First-principles data

reaction Cu(iPr-amd)* → Cu* + iPr-amd* on Al-terminated θ-CuAl2(001) precovered with 2.7 CH3CH(CH2)CH3 per nm², 1.83 nm² cell, iPr-amd: N,N'-diisopropylacetamidinate by r²SCAN+rVV10//rev-vdW-DF2 (remark: the same calculation in rev-vdW-DF2 missed its lab check on clean surfaces' barriers; the surface itself rearranges; the layer rearranges into a lower form than its reference; counts from the reactant's rearranged layer; the search may have missed a lower arrangement of the layer) -> reaction barrier measured from the adsorbed reactant 0.89 eV
first intermediate in the aqueous cleavage of the Sn-O bond of Sn(OH)3-OIn(OH)2(H2O) (a cluster model of an oxide of In, Ga, Zn or Sn, such as IGZO or ITO) by HF2⁻, 3 further explicit waters, etchant at 1 mol/L, a path on which the metal first binds the new group; at this point: with the bond whole and a new group other than water on the metal by B3LYP-D4/C-PCM -> angle between the newly formed bond and the leaving-group bond 87 deg
non-crystalline Ga-Zn oxide of metal composition Ga:Zn = 1:5, O atom (bonded to 4 Zn; 3.44 Å from the defect) at an O vacancy holding two H (charge +2; as one H on metal and a hydroxyl; the missing O was bonded to 4 Zn; nearest metals Zn at 1.9 Å, Zn at 2.0 Å, Zn at 2.4 Å, Zn at 2.7 Å and Zn at 3.5 Å) by HSE06 on r²SCAN geometries (remark: such values missed their lab check; a learned potential made the glass) -> ¹⁷O NMR quadrupolar coupling parameter C_Q -2.66 MHz
zinc blende CdTe (F-43m), (v_Te–P_Te) defect complex, most stable configuration of each charge state by hybrid DFT (HSE06) (remark: not checked against measurements) -> relaxation volume (charge state +1, electron reservoir at the VBM) 9.9 Å^3, V_rel (q = +1, EF = CBM) 23.7 Å^3, min. slope of formation energy vs. (001) biaxial tensile strain across orientational variants of the defect, q = +1, EF = VBM -22 meV/%, (dE_f/dε_∥)_max over orientations, (001) biaxial strain, tension positive, q = +1, EF = E_VBM -15 meV/%, strain derivative of the defect formation energy for uniaxial stress along [110] (tensile strain positive), charge state +1, EF at the VBM, minimum over defect orientations -15 meV/%, maximum strain derivative of the defect formation energy over orientations, uniaxial tension along [110], charge state +1, Fermi level at the VBM -7 meV/%
bare (110) surface of RuAl, ordered monolayer of the phosphonic acid C11H25O3P (R-PO(OH)2 → RPO3H* + ½ H2, R = undecyl), molecular coverage 3.19 nm⁻², 2 per periodic cell by r²SCAN+rVV10 on rev-vdW-DF2 geometries (remark: not checked against measurements; r2SCAN+rVV10's magnetism here may be an artefact) -> ΔE_rxn per molecule (vs uncoated surface + gas, negative if favourable) -2.89 eV, work function of the bare surface 4.81 eV
ordered In0.5Ga0.5As, Ga primary knock-on atom (PKA), single 11.9 eV PKA trajectory in CuAu-ordered zinc blende, 144-atom cell, T = 0 K, struck atom bonded to 4 As, kick [0.33 -1 -0.5] at 25° from the nearest bond, line passing 1.0 Å from the As atom 2.3 Å ahead by DFT (r2SCAN) (remark: not checked against measurements) -> stored energy of the relaxed damage 3.52 eV
F/NH-terminated β-Si3N4(0001) (6.0 F/nm², 6.0 NH/nm²), etch step (*N)2(*NH)SiF + COF2(g) → (*N)2SiF2 + *NH(COF) (COF2 breaking the Si-N back bond (to *NH)), periodic slab with a lateral area of 1.50 nm² by transition-state theory on r²SCAN+rVV10 (remark: this method missed its lab check on barriers) -> base-10 logarithm of the reaction rate in s⁻¹ per unoccupied site, starting from the gaseous reactant at 1 Torr and 25 °C -37.2, base-10 logarithm of the reaction rate in s⁻¹ per unoccupied site, starting from the gaseous reactant at 1 Torr and 250 °C -21.3, base-10 logarithm of the reaction rate in s⁻¹ per unoccupied site, starting from the gaseous reactant at 1 Torr and 600 °C -12.7, log₁₀[k(25 °C)/s⁻¹] for reaction from the adsorbed complex -32.2, log₁₀[k(250 °C)/s⁻¹] for reaction from the adsorbed complex -14.0, log₁₀[k(600 °C)/s⁻¹] for reaction from the adsorbed complex -4.4
(0001)-cut slab of B4 (wurtzite, P63mc) ZnO with 7 cationic layers and vacuum on both sides, 2 × 2, OH⁻ and H⁺ adsorbed on the positive and negative faces respectively, 2 of each per cell, 1 Be for Zn per 36 Å² cell in the middle layers by r²SCAN+rVV10 (remark: not checked against measurements) -> mean effective coordination number (ECoN) of Be 3.9, average Be bond length 1.719 Å, mean net atomic charge of Be from Bader analysis 1.75 e, mean change of the bond vectors well away from the dopants 0.02 Å
the aqueous conversion of [BaF(OH)(H2O)4] (roughly pentagonal pyramidal, singlet) to [BaF(OH)(H2O)3] (trigonal bipyramidal, singlet), balanced by liquid water by ωB97M-V/SMD//B3LYP-D4 with no outer waters (remark: not checked against measurements) -> standard Gibbs energy change at 25 °C 4.1 kJ/mol
wurtzite GaN (P6_3mc), (v_Ga–In_Ga) defect complex, net magnetization 3 μB (q = 0), 2 μB (q = -1) by hybrid DFT (HSE06) (remark: the spin is unsure; such values missed their lab check) -> reorganization energy in charge state 0, from the optimized geometry of charge state -1 0.50 eV, Huang–Rhys factor in charge state 0, starting from the geometry of charge state -1 13, effective phonon energy at charge 0, 0/-1 configuration coordinate 31 meV, reorganization energy in charge state -1, from the optimized geometry of charge state 0 0.53 eV, Huang–Rhys factor in charge state -1, starting from the geometry of charge state 0 13, effective phonon energy at charge -1, 0/-1 configuration coordinate 33 meV
activated complex through which HfCl4 and GeH4 exchange ligands in the gas phase to form HfHCl3 and GeH3Cl, singlet pathway by ωB97X-D3(BJ) -> magnitude of the imaginary vibrational frequency 190 cm-1, Hf···Ge separation in the additional bonding contact between the reactants 2.93 Å, Hf-Ge MBO (additional reactant–reactant bond) 0.29, Hirshfeld fragment charge (first reactant) -0.13 e
H adatom on Al/Ir-terminated IrAl(110) at an initial Ir adatom coverage of 15.6 nm⁻², simulation cell of 1.02 nm² in the surface plane by rev-vdW-DF2 -> net adsorbate charge (Bader partitioning of the electron density) -0.12 e, work function change upon adsorption, ΔΦ -0.03 eV, largest harmonic frequency of the adsorbed species 1422 cm-1
Si3N4/GaN (polar faces), Si atom (bonded to 3 N at 1.73 to 1.80 Å; 1.7 Å from the defect's centre; 4.5 Å into the amorphous Si3N4 from the interface at the Ga face (0001) of GaN) at an N vacancy (charge 0; spin moment 1 μB; 3.4 Å into the amorphous Si3N4 from the interface at the Ga face (0001) of GaN) in a stack by r²SCAN ΔSCF on HSE06 geometries (remark: atoms' shifts narrowly missed their lab check; one small model of the interface; the mean of any spin-split line; the frozen core made Si's shifts 12% too large in test molecules) -> Si 2p core-level shift (CLS) referenced to the same atom in the defect-free cell -0.87 eV
the reaction CN* → C* + N* on Ru/Si-terminated CsCl-type RuSi(110) precovered with 14.4 Si per nm², 0.97 nm² cell by harmonic transition-state theory on r²SCAN+rVV10//rev-vdW-DF2 (remark: the same calculation in rev-vdW-DF2 missed its lab check on clean surfaces' barriers; the surface itself rearranges; only an estimate, as no saddle converged) -> log10 of the reverse rate constant in s⁻¹ at 300 °C, per site at unit coverages -9.1
Al1 N1 (P6_3mc), interstitial Na at the core of the pure screw threading dislocation with b = [0001], b = [0001], line direction [0001], lowest-energy core found, one defect every 10.0 Å along the line by HSE06 on r²SCAN geometries (remark: the same calculation in r2SCAN missed its lab check in Si; the core shifts or is rebuilt, so it depends on the defects' spacing) -> dislocation binding energy with the Fermi level at the middle of the band gap, positive if attractive, defect charge +1 in the bulk and -1 at the dislocation core 3.88 eV, defect–dislocation binding energy for q = +1, positive for attraction 3.73 eV, defect–dislocation binding energy for q = -1, positive for attraction 8.89 eV
ZnTe (F-43m) with 6.25% of the Te atoms replaced by I (1.1×10²¹ cm⁻³), periodic doping, neutral charge state, lattice vectors held at pristine r2SCAN+rVV10 values, SOC off by LAK on r²SCAN geometries (remark: not checked against measurements) -> undoped-host L-valley offset EL − Ec 0.256 eV, change with doping in the height of the L valley above the conduction band edge 0.030 eV
In/Sb co-substituted anatase TiO2 with 1 In and 1 Sb on the Ti sublattice per 16 f.u., most stable ordering found, relaxed to zero stress, space group Pm, a ≤ b in the parent anatase cell, single domain at 0 K, clamped lattice by DFT (LDA) (remark: the same calculation in r2SCAN+rVV10 missed its lab check; a very soft mode makes the permittivity uncertain along one axis; functionals disagree on whether it's polar; the cell is polar, so this may be a frozen ferroelectric's response) -> orientationally averaged static dielectric constant 68.3, total (electronic + ionic) dielectric constant along a 131, static εr along b 49.5, total (ionic + electronic) dielectric constant in the c direction 23.8
NaCl-type SrO with 8 Ba substituted for Sr per 16 formula units, 1 SQS cell, stress = 0 by DFT-PBEsol (remark: not checked against measurements) -> formation energy with respect to 0.5 rocksalt SrO + 0.5 rocksalt BaO 52.8 meV per formula unit
Al on Zn's site with added H near the interface of amorphous Al2O3 on ZnO(11-20), 2.3 angstroms inside the ZnO from interface 1 by HISS (remark: one site in one model; shallow levels aren't counted) -> stable charge state across the ZnO band gap 2 e
Pca2₁ HfO2 with La on 12.5% and Mo on 6.25% of the cation sites, 0 GPa, Hf26La4Mo2O64 quasirandom supercell, single configuration by DFT-PBEsol (remark: not checked against measurements) -> ⟨ε∞⟩ 5.34
ZrSiO4 (I41/amd), vacancy of O next to a vacancy of O, charge -2, atom: O with 1 Si at 1.59 Å and 1 Zr at 2.02 Å, 4.3 Å from the defect by DFT (r2SCAN) (remark: the vacancy's electrons may be shared out unevenly) -> O Bader charge q (ground state) -1.49 e, Bader charge difference Δq of O (defective minus pristine crystal) -0.01 e
clean Al(111), band of the Si-Al stretch of Al bonded to two Al, C, N and Si (one mode per cell) at the reacting site after the step SiMe3* → SiMe2* + Me* (earlier: SiMe3(NMe2) dissociates at its bond to NMe2), lateral cell size 1.1 nm² by r²SCAN+rVV10 (remark: the product may have lower forms) -> mean length of the bonds involved in the stretch 2.502 Å, axial component of the bond's Cartesian interatomic force constant 5.8 eV/Å², contribution of the assigned motion to the band 45 %
OH-terminated α-cristobalite SiO2(101) with 4.9 single Si-OH groups per nm², gain peak (mostly the O-H stretch of hydrogen-bonded OH bonded to Si) in the infrared difference spectrum (after less before, reacting groups only, field normal to the surface, 20 cm-1 line width) of the step O-HfCl3* + Me2NNH2 → O-HfCl2(NHNMe2)* + HCl (earlier: HfCl4 binds at O-H and loses Cl as HCl), lateral cell size 1.6 nm² by r²SCAN+rVV10 (remark: such values missed their lab check in r2SCAN+rVV10; the product may have lower forms) -> harmonic wavenumber 3653 cm-1
4H-SiC, (v_C–Si_C) defect complex, both on k sites of C, spin moment 1 μB in charge state -1 and 0 μB in charge state -2 by hybrid DFT (HSE06) (remark: the same atoms are lower as another defect; it has rearranged away from the named sites; such values missed their lab check) -> reorganization energy in charge state -1, from the optimized geometry of charge state -2 0.61 eV, reorganization energy in charge state -2, from the optimized geometry of charge state -1 0.69 eV
reactant-side complex (gas-phase protolysis, MoI4 + N2H4 → Mo(NH2NH)I3 + HI), triplet multiplicity by PBE0-D3(BJ)//ωB97X-D3(BJ) (remark: not checked against measurements) -> relative enthalpy at 298 K (vs. separated reactants) -105.7 kJ/mol
In-Ga-Zn oxide (amorphous, 2:1:3 metal atomic ratio), O atom (bonded to 1 In, 2 Ga and 1 Zn; 3.53 Å from the defect) at an O vacancy (charge 0; the missing O was bonded to 1 In, 1 Ga and 2 Zn; nearest metals Zn at 1.6 Å, Zn at 1.6 Å, In at 2.0 Å, Ga at 2.3 Å and Zn at 3.3 Å) by DFT (r2SCAN) (remark: such values missed their lab check; a learned potential made the glass; the sign means little, as η is near 1) -> ¹⁷O NMR quadrupolar coupling parameter C_Q 2.16 MHz, electric field gradient asymmetry parameter 1
N5 Ta3 (Cmcm), Cd_Ta, 8f position, CN = 6 (N), average neighbour distance 2.09 Å by hybrid DFT (HSE06) (remark: this charge state isn't settled) -> dNN(Cd–N) at q = -3 2.10 Å, displacement of Cd from the lattice site in charge state -3 0.17 Å
non-crystalline In-Zn oxide of metal composition In:Zn = 1:2, O atom (neighbours Zn at 1.90 Å (which has 4 O), Zn at 1.98 Å (4 O), Zn at 2.22 Å (4 O), In at 2.32 Å (6 O)), undefected host, quenched structure no. 7 by LAK ΔSCF on r²SCAN geometries (remark: not checked against measurements; a learned potential made the glass) -> oxygen 1s core-level binding energy minus its mean value in the film without defects 0.33 eV
non-crystalline HfF4, ligand transfer F* + Zn(CH3)2 → CH3* + ZnF(CH3), which hands CH3 to a top Hf atom (originally bonded to 6 F), lateral cell area of 1.39 nm² by rev-vdW-DF2//r²SCAN+rVV10 (remark: not checked against measurements; one site of one small amorphous model) -> adsorption energy before reaction (negative if bound) -0.36 eV, E_rxn, isolated reactants to isolated products 1.12 eV, reaction energy to the adsorbed products, referenced to the separated reactants, excluding desorption -0.33 eV, energy of the desorbed gaseous product relative to its adsorbed state 1.45 eV
C1 Ta2 (P-3m1), V_Ta–Cl complex, Cl adjacent to 3 Ta and 3 C by DFT (r2SCAN) -> shortest Cl-Ta interatomic distance 2.45 Å, shortest Cl-C interatomic distance 2.83 Å, d(Cl–V_Ta) with the vacancy at the nearest ideal Ta site 0.84 Å
Ni at the coincidence interface of Ir(111) with N-terminated TiN(111), one solute atom per 1.02 nm², matched at 16:13 surface cells, rotated by 13.9°, TiN strained by 0.8% and 0.8% by DFT-PBEsol (remark: the same calculation in r2SCAN missed its lab check; an idealized interface, with no sites tried inside the TiN) -> ΔW_sep per solute atom (Rice-Wang), solute on the TiN fracture surface, negative for embrittlement 0.78 eV
clean β-Mo2N(001) slab, ordered monolayer of the thiol C18H38S (R-SH → RS* + ½ H2, R = octadecyl), molecular coverage 3.69 nm⁻², 2 per periodic cell by BEEF-vdW on rev-vdW-DF2 geometries (remark: not checked against measurements; r2SCAN+rVV10's magnetism here may be an artefact; the uncoated surface has a lower, rebuilt form) -> ΔE_rxn per molecule (vs uncoated surface + gas, negative if favourable) -2.83 eV